compound	symmetry	case	measured	method	remark	result
alpha-Al<sub>2</sub>O<sub>3</sub>	-	Zr-C pair (ZrAl–CAl), charge -1, spin 1/2, about C1 symmetry, nucleus: O with 3 Al at 1.76 to 1.84 Å, 2.49 Å from the atom with the most spin	-	PBEsol on HSE06 geometries	this charge is never the stable one	¹⁷O isotropic hyperfine coupling constant -39.2 MHz; ¹⁷O anisotropic HFCC A<sub>aniso</sub> (A∥ = A<sub>iso</sub> + 2A_aniso) -8.03 MHz; quadrupolar coupling constant χ of oxygen-17 2.21 MHz; spin-up minus spin-down electron count in the atom's Voronoi cell 0.052 electrons
HCl-modified GaN(0001) (5.7 HCl adsorbed per nm², top Ga initially 75% NH<sub>2</sub>-capped and 25% NH<sub>3</sub>-capped)	-	removal of one surface atom as NH3(g), 1.05 nm² cell	-	r2SCAN+rVV10	not checked against measurements; a rebuilt layer, which a real surface needn't reach; an upper bound; the polar slab has an unscreened field	removal energy at the easiest site found, with any ligands taken from the surface 2.02 eV
Cl interstitial near the amorphous Al<sub>2</sub>O<sub>3</sub>/amorphous InGaZnO<sub>4</sub> interface	-	0.9 Å into the amorphous InGaZnO4 from interface 1, bonded to 1 Ga + 1 Zn at charge +1, bonded to 1 Ga + 1 Zn at charge -1	-	HSE06	one site in one model; a metastable level; the glass itself may hold the carrier; includes a wider rearrangement of the stack; the defect moves or rebonds away from this site; not converged with the cell's size; this method missed its lab check	(0/-1) charge transition level above the a-InGaZnO<sub>4</sub> VBM 0.57 eV; conduction band minimum of amorphous InGaZnO<sub>4</sub> minus the (0/-1) charge transition level 2.05 eV; (0/-1) charge transition level above the a-Al<sub>2</sub>O<sub>3</sub> VBM 0.17 eV; conduction band minimum of amorphous Al<sub>2</sub>O<sub>3</sub> minus the (0/-1) charge transition level 5.27 eV
indium gallium oxide (amorphous, 2 In per 1 Ga)	-	In atom (bonded to 4 O and 1 H; to 6 O without the defect; 1.93 Å from the defect) at interstitial H (charge -1; as H on metal; nearest metals In at 1.8 Å, In at 1.9 Å, In at 2.9 Å, In at 3.0 Å and Ga at 3.7 Å)	-	HSE06 on r2SCAN geometries	such values missed their lab check, which had only other elements; a learned potential made the glass; usually not the lowest form at this charge	C_Q(¹¹⁵In) -202 MHz
clean rutile SnO<sub>2</sub>(110)	-	Hf atom (in C9H17HfN2; bonded to 2 N and 5 C, and to O of the surface) of reacted HfCp(NMe2)3 (split into C9H17HfN2 (on O) and C2H6N (on Sn)), coverage 0.78 per nm²	-	HSE06 ΔSCF on r2SCAN+rVV10 geometries	not checked against measurements; other products may be lower; less sure for a transition metal in a compound	hafnium 4f7/2 binding energy minus that of hafnium bonded to 3 nitrogen and 5 carbon atoms in gaseous HfCp(NMe2)3 1.68 eV
wurtzite AlN	P63mc	P on Al's site, net spin 1 μB at charge -1 and 0 μB at charge -2	-	HISS	one charge is never the lowest (negative U); such values missed their lab check	lattice relaxation energy in charge state -1, starting from the relaxed structure of charge state -2 0.97 eV; Huang–Rhys factor S for relaxation in charge state -1 from the geometry of charge state -2 16; ħω_eff, charge state q = -1, along the -1/-2 configuration coordinate 55 meV; lattice relaxation energy in charge state -2, starting from the relaxed structure of charge state -1 1.04 eV; Huang–Rhys factor S for relaxation in charge state -2 from the geometry of charge state -1 17; ħω_eff, charge state q = -2, along the -1/-2 configuration coordinate 56 meV
O substituting for N at the Σ7 (21-30) twin boundary in WC-type TaN	-	one solute atom per 0.90 nm²	-	r2SCAN	not checked against measurements	min E<sub>seg</sub> vs. substitutional solute in bulk TaN (E<sub>seg</sub> < 0: segregation favored) -1.36 eV
amorphous phase of In-Ga-Zn-O with 2:1:3 cation stoichiometry	-	O atom (neighbours Zn at 1.94 Å (which has 5 O), Zn at 2.01 Å (4 O), In at 2.21 Å (6 O), In at 2.21 Å (5 O); 3.73 Å from the defect) at an O vacancy (charge 0; the missing O was bonded to 1 Ga and 3 Zn; nearest metals Ga at 1.6 Å, Zn at 1.7 Å, Zn at 1.9 Å, Zn at 2.4 Å and Zn at 3.4 Å), 1 eV broadening, energy scale calibrated to ZnO's measured peak	-	r2SCAN with half a core hole	such values missed their lab check; a learned potential made the glass	O K-edge absorption onset at a cross section of 0.25 Mb 531.44 eV; spectral centroid E<sub>c</sub> of the oxygen K-edge absorption in the range 528 to 548 eV 538.45 eV; O K-edge XAS peak position (1st of 3 peaks) 533.5 eV; energy of the 2nd of 3 maxima in the oxygen K-edge X-ray absorption spectrum 537.8 eV; O K-edge XANES peak position (peak 3 of 3) 544.5 eV
c-In<sub>2</sub>O<sub>3</sub>	-	Se at the O position (SeO), net spin 1 μB at charge +1 and 0 μB at charge 0	-	HISS	one charge is never the lowest (negative U); such barriers missed their lab check, and real ones can be far lower	classical barrier for electron capture at charge state +1 (configuration-coordinate diagram) 0.02 eV; E<sub>b</sub> (Marcus), electron capture, q = +1 0.06 eV
monoclinic HfO<sub>2</sub>	-	Cu-Si pair (Cu<sub>i</sub>–Si<sub>Hf</sub>), charge 0, C1 symmetry, local vibrational mode: the highest of 2	-	r2SCAN	its lab check passed, but had no case like this	change in harmonic wavenumber when the defect's silicon-28 atom is replaced by silicon-30 -9.1 cm-1
clean InAs (110)	-	reaction AsH3(g) → AsH2* + H* (dissociative adsorption; AsH2 goes to the In atom and H to the As atom) at two bonded surface atoms (bare In and bare As), 1.57 nm² cell	-	transition-state theory on RPBE//r2SCAN+rVV10	r2SCAN+rVV10 missed its lab check on barriers	log₁₀ of the rate of crossing the barrier from the gas, per free site, in s⁻¹, at p = 1 Torr and T = 400 °C -5.9; log₁₀ of the rate of crossing the barrier from the gas, per free site, in s⁻¹, at p = 1 Torr and T = 550 °C -4.3; log₁₀ of the rate of crossing the barrier from the gas, per free site, in s⁻¹, at p = 1 Torr and T = 700 °C -3.1
SiC	#186	S_C at a 90° C-core Shockley partial on the (0001) basal plane, 4H polytype, Burgers vector 1/3⟨1-100⟩, line along ⟨11-20⟩, glide plane (0001), core structure: glide set, with the single-period reconstruction, one defect per 12.3 Å of line	-	r2SCAN	this method missed its lab check in Si; the clean core has a lower form, which was corrected for	E<sub>b</sub> to the dislocation (E<sub>b</sub> > 0 attractive), E<sub>F</sub> at midgap, q<sub>core</sub> = +1, q<sub>bulk</sub> = +2 1.80 eV; dislocation binding energy of the defect with charge +2, positive if attractive 0.90 eV; dislocation binding energy of the defect with charge +1, positive if attractive 2.61 eV; dislocation binding energy of the defect with charge 0, positive if attractive 3.51 eV
zinc-blende GaSb	F-43m	vacancy of Ga next to a vacancy of Sb, in its lowest form at each charge	-	HSE06	not checked against measurements	relaxation volume (charge state -2, electron reservoir at the VBM) -35.5 Å3; relaxation volume for q = -2, E<sub>F</sub> at the CBM -84.6 Å3; (dE_f/dε_∥)_min over orientations, (001) biaxial strain, tension positive, q = -2, E<sub>F</sub> = E<sub>VBM</sub> 101 meV/%; (dE_f/dε_∥)_max over orientations, (001) biaxial strain, tension positive, q = -2, E<sub>F</sub> = E<sub>VBM</sub> 211 meV/%; lowest slope of formation energy vs. tensile strain among defect orientations, uniaxial stress along [110], charge -2, Fermi level at the valence band maximum 42 meV/%; strain coefficient of the formation energy (tension positive) for uniaxial loading along [110] with free lateral relaxation, most positive over orientations, charge -2, Fermi level at E<sub>V</sub> 160 meV/%
α-cristobalite SiO2(101) with 4.9 single silanols per nm²	-	O atom (in C3H8O3V; bonded to C and V) of the adsorbed product of the step O-VO(OiPr)2* + H2O → O-VO(OH)(OiPr)* + iPrOH (earlier: VO(OiPr)3 binds at O-H and loses OiPr as iPrOH), coverage 0.61 per nm²	-	HSE06 ΔSCF on r2SCAN+rVV10 geometries	not checked against measurements; the product may have lower forms	core-level O 1s binding-energy shift (relative to O bonded to C and V in gaseous VO(OiPr)3) 0.68 eV
the reaction Mo((CH3)3CN)2* → Mo((CH3)3CN)* + (CH3)3CN* on Mo/Si-terminated tetragonal MoSi2(110)	-	-	-	RPBE//rev-vdW-DF2	this method puts whole depositions too far uphill	ΔE<sub>r</sub> (each adsorbed species calculated separately) 0.62 eV
melt-quenched amorphous InGaZnO<sub>4</sub> (quench rate 270 K/ps)	-	Ga atom (bonded to 4 O; 3.23 Å from the defect) at interstitial H (charge -1; as a hydroxyl; nearest metals Zn at 2.3 Å, Zn at 2.4 Å, In at 3.0 Å, Ga at 3.0 Å and In at 3.0 Å)	-	LAK on r2SCAN geometries	such values missed their lab check; a learned potential made the glass; metals trap two of the electrons, and in HSE06 such forms are almost never as stable as charge +1	C_Q(⁷¹Ga) -19.9 MHz
As dangling bond (backed by one As, one Ga and one In) with added OH near the interface of Al<sub>2</sub>O<sub>3</sub> on As-terminated In<sub>0.5</sub>Ga<sub>0.5</sub>As(001)	-	1.3 Å into the In0.5Ga0.5As from interface 2, the lower As-terminated (001) face of In0.5Ga0.5As against Al2O3	-	HSE06	one site in one model; the site was built around H, so may be tight; a lower structure may be missing; the passivant doesn't stay bonded at the defect; the defect moves or rebonds away from this site; its depth differs with its charge; not checked against measurements	E<sub>b</sub> (positive if bound) relative to an isolated OH radical at fixed charge -1 2.63 eV; ΔE<sub>b</sub> (positive if bound) vs. free •OH, E<sub>F</sub> = (E<sub>VBM</sub> + E<sub>CBM</sub>)/2 of In<sub>0.5</sub>Ga<sub>0.5</sub>As 3.14 eV; binding energy (bound if positive) w.r.t. the free OH radical, n-type limit with E<sub>F</sub> at the CBM of In<sub>0.5</sub>Ga<sub>0.5</sub>As 3.40 eV
single Na adatom on monolayer WS<sub>2</sub>	-	-	-	HSE06//r2SCAN+rVV10	the same calculation in r2SCAN+rVV10 missed its lab check on barriers	lowest hopping diffusion barrier 0.073 eV
Pt	#225	open [11-2] step on the (111) surface, unreconstructed, one layer high, from the vicinal (243) surface with terraces 8.3 Å wide, mean over the Pt atoms with 9 neighbours within 3.32 Å	-	PBEsol	-	outward relaxation perpendicular to the vicinal surface relative to the bulk-terminated position 0.01 Å; average change from bulk in the lengths of bonds to neighboring atoms -0.8 %; centre of the occupied d band (ε<sub>d</sub> − E<sub>F</sub>) -2.84 eV
Si	-	C at an interstitial site (C<sub>i</sub>), net spin 0 μB at charge 0 and 1 μB at charge -1	Si (Fd-3m): defect level above the valence band 1 eV (for C, acceptor (0/-), interstitial), defect level below the conduction band 0.1 eV (for C, acceptor, interstitial carbon (split-interstitial))	HISS	this method missed its lab check	E(-/0) - E<sub>VBM</sub> 1.26 eV; E<sub>CBM</sub> - E(-/0) 0.16 eV
Mo(CH<sub>2</sub>CHCHCH<sub>2</sub>)<sub>3</sub>(ads) → Mo(CH<sub>2</sub>CHCHCH<sub>2</sub>)<sub>2</sub>(CH<sub>2</sub>CHCCH<sub>2</sub>)(ads) + H(ads) on Mo(110) at a CH<sub>2</sub>CHCHCH<sub>2</sub> precoverage of 1.7 nm⁻²	-	1.75 nm² cell	-	r2SCAN+rVV10//rev-vdW-DF2	the same calculation in rev-vdW-DF2 missed its lab check on clean surfaces' barriers; the clean surface was searched harder than the layer	transition-state energy relative to that on the clean surface, both referenced to the gas phase 2.72 eV
interstitial H in amorphous In-W-Zn-O with an In:W:Zn atomic ratio of 3:1:2	-	-	-	HISS	a learned potential made the glass; not checked against measurements; in r2SCAN it would probably ionise first at some sites	σ(E<sub>a</sub>,min) over sites for a single metal-to-metal H hop, q = -1 0.39 eV
indium gallium oxide (amorphous, 1 In per 1 Ga)	-	O atom (bonded to 3 In and 1 Ga; 2.62 Å from the defect) at interstitial H (charge -1; as H on metal; nearest metals Ga at 1.5 Å, In at 2.0 Å, In at 2.8 Å, Ga at 3.1 Å and In at 3.5 Å)	-	r2SCAN	such values missed their lab check; a learned potential made the glass; usually not the lowest form at this charge; the sign means little, as η is near 1	¹⁷O QCC (C_Q) -3.37 MHz; η (EFG) 0.97
gaseous B(OiPr)	-	name: isopropoxoboron	-	G0W0@ωB97X-D3(BJ)//ωB97X-D3(BJ)	not checked against measurements	E<sub>B</sub> of occupied level 11 (numbered from the HOMO, degenerate levels grouped) 21.6 eV; E<sub>B</sub> of occupied level 12 (numbered from the HOMO, degenerate levels grouped) 23.5 eV; E<sub>B</sub> of occupied level 13 (numbered from the HOMO, degenerate levels grouped) 26.0 eV; E<sub>B</sub> of occupied level 14 (numbered from the HOMO, degenerate levels grouped) 32.9 eV